Within HSE06 ΔSCF on r2SCAN geometries, a Ga atom (neighbours O at 1.80, 1.87, 1.89 and 1.90 Å; nearest metal Ga at 2.94 Å; 2.37 Å from the defect) at interstitial H (charge +1; as a hydroxyl; nearest metals Ga at 2.4 Å, Ga at 2.6 Å, Ga at 2.6 Å, Ga at 3.1 Å and Ga at 3.4 Å) in amorphous-phase Ga2O3 (remark: not checked against measurements; a learned potential made the glass; includes a lasting rearrangement of the glass; without the cell's charged background, about 0.2 eV higher per unit of positive charge) is found to have a core-electron binding energy shift ΔCEBE of Ga 2p from the Ga mean in the defect-free film of 0.44 eV.
Within HSE06 ΔSCF on r2SCAN geometries, a Ga atom (neighbours O at 1.81, 1.83, 1.86 and 1.90 Å; nearest metal Zn at 2.93 Å; 3.64 Å from the defect) at interstitial H (charge +1; as a hydroxyl; nearest metals In at 2.6 Å, In at 2.7 Å, Ga at 3.0 Å, Ga at 3.0 Å and Zn at 3.4 Å) in amorphous-phase InGaZnO4 (remark: not checked against measurements; a learned potential made the glass; without the cell's charged background, about 0.2 eV higher per unit of positive charge) is found to have a core-electron binding energy shift ΔCEBE of Ga 2p from the Ga mean in the defect-free film of -0.06 eV.